Computed values

With DFT (PBEsol), we obtain for GaCsSe3 (Cc) (shear strain of +3% between the [100] and [010] directions) a hole effective mass (harmonic mean over directions) of 1.286 m0, a strain-induced change in total energy of 0.746 meV/atom and a shear stress σs of 0.246 GPa. With DFT-LDA, we obtain for a sheet of TaS2 (-1.2% uniaxial strain in its plane, at right angles to a shortest lattice vector) a near-Fermi-level density of states (DOS, window half-width ≈ 0.2 eV) of 0.791 states/eV per atom. With HSE06 hybrid DFT, we obtain for ZnAu2Nb (Fm-3m) a computed Eg of 0.0 eV. With MACE-MPA-0 (machine-learned potential), we obtain for CuTa2W5 (Pm) a volume per atom of 16 Å^3/atom. Calculations on Sc2MgTe4 (R-3m) with HSE06+D3(BJ) yield a computed Eg of 1.6 eV. With HSE06 hybrid DFT, we obtain for Ca2MgRu2 (Immm) a near-Fermi-level density of states (DOS, window half-width ≈ 0.2 eV) of 0.264 states/eV per atom, a shear modulus (VRH average) of 33.45 GPa, a Young's modulus E in the Hill approximation of 87.44 GPa, a ν (Hill average) of 0.307, a longitudinal sound speed in the polycrystalline material of 5.079 km s⁻¹ and an aggregate shear-wave velocity VS of 2.681 km s⁻¹. Calculations on SrCaIrRh3 (R3m) (+3% biaxial strain in the (11-20) plane, other dimensions held) with vdW-DF yield a computed Eg of 0.0 eV. With DFT (PBEsol), we obtain for MoHf2Ge2 (P4/mbm) a volume per atom of 17 Å^3/atom. With mBEEF, we obtain for AlCu3Ni3Ag (R3m) a near-Fermi-level density of states (DOS, window half-width ≈ 0.2 eV) of 0.527 states/eV per atom. Calculations on Au2TlKI4 (I222) (-2.4% equibiaxial strain in (010)) with WC yield a computed Eg of 2.5 eV. Calculations on InSH (Pm) with HSE06+D3 yield a volume per atom of 23 Å^3/atom. Calculations on C2Cl4N3P (Cmcm) (under uniaxial strain of -3% in the [001] direction) with DD-r2SCANH yield a computed minimum direct band gap of 6.884 eV. Calculations on Ti2HfC2 (P3m1) (at 2.5 GPa) with HSE06 hybrid DFT yield a near-Fermi-level density of states (DOS, window half-width ≈ 0.2 eV) of 0.221 states/eV per atom. With DFT (PBEsol), we obtain for TlSrO6I (P312) a computed minimum direct band gap of 1.702 eV. With DFT-LDA, we obtain for Cu9Mn2Sb (P4/mmm) (at 1.5 GPa) a net spin moment of 0.6 μB per atom. With DFT (PBEsol), we obtain for Ta4Li3KO12 (Im-3) an E_f of -2.8 eV/atom. Calculations on A15 AlV3 (+0.5% equibiaxial strain in (001)) with BEEF-vdW yield a near-Fermi-level density of states (DOS, window half-width ≈ 0.2 eV) of 1.893 states/eV per atom and a half-trace of the in-plane stress tensor (compression negative) of -0.542 GPa. With PET-OMat-S (machine-learned potential), we obtain for La4PTe3 (R-3m) a volume per atom of 32 Å^3/atom. Calculations on SnCuNi2 (Ama2) (at 4 GPa) with MS0 yield a near-Fermi-level density of states (DOS, window half-width ≈ 0.2 eV) of 0.560 states/eV per atom. Calculations on lead metastannate (I4/mcm) (+1.5% equibiaxial strain in (001)) with HSE06 hybrid DFT yield a unit-cell edge length a of 5.792 angstrom, a unit cell dimension c of 8.158 angstrom, a crystallographic density Dx of 9.074 g cm⁻³, a mean nearest-neighbour (NN) spacing of 2.177 angstrom, a shortest bond length from Pb to its first coordination sphere of 2.647 angstrom and a longest center-to-vertex distance in the Pb coordination polyhedron of 2.896 angstrom. In experiments on unstrained PbSnO3 (phase not stated), the density is 8.1 g/cm³. With M11, we obtain for CdCaBaSb2 (Cmc2_1) (under uniaxial strain of +3% in the [100] direction) a computed minimum direct band gap of 5.283 eV. Calculations on W3Zr2Nb3 (Immm) with DFT (PBEsol) yield a B0 of 181 GPa. Calculations on NiLuSi (I4_1md) with DFT (PBEsol) (remark: without LO-TO splitting) yield a highest-frequency Γ mode without LO–TO splitting of 412 1/cm. With r2SCAN meta-GGA, we obtain for AuPTe (Cm) (under uniaxial strain of +2.4% in the [010] direction) (remark: doubtful: it relaxed to a cell whose proportions differ from the given one's by over 8%) a near-Fermi-level density of states (DOS, window half-width ≈ 0.2 eV) of 0.237 states/eV per atom, an average vF of 6.491 10⁵ m/s, a strain-induced change in total energy of 4.829 meV/atom and a tension-positive uniaxial stress of 2.637 GPa. Calculations on Rb2SeCl4Br2 (I4/mmm) with r2SCAN meta-GGA yield an E_f of -1.3 eV/atom. With r2SCAN+D4, we obtain for CH4N2Se (P-42_1m) (+3% equibiaxial strain in (001), other strain components zero) (remark: doubtful: the result may have an error that comes from the set-up or the analysis) an average electron effective mass of 2.04 m0. Calculations on Al3Hf4 (P6/mmm) (+4.5% equibiaxial strain in (0001)) with LAK yield a volume per atom of 21 Å^3/atom. Calculations on C51H33Cl3O4S4 (P1) (at 2 GPa) with MGGAC yield a hole effective mass (harmonic mean over directions) of 3.883 m0. With PET-OMat-S (machine-learned potential), we obtain for Ni4Pt4CoFe (P4mm) a volume per atom of 13 Å^3/atom. Calculations on NiLiO6I (P312) with PBEsol+DMFT yield a computed Eg of 1.7 eV. With DFT (PBEsol), we obtain for ZnAu2Sc (Fm-3m) a near-Fermi-level density of states (DOS, window half-width ≈ 0.2 eV) of 0.485 states/eV per atom, an average vF of 7.249 10⁵ m/s, a shear modulus (VRH average) of 23.93 GPa, a Young's modulus E in the Hill approximation of 67.55 GPa, an elastic constant C11 of 141.8 GPa and an elastic constant C12 of 119.6 GPa. Calculations on Fe2PtNi4 (Imm2) with DFT (PBEsol) yield a net spin moment of 1.2 μB per atom.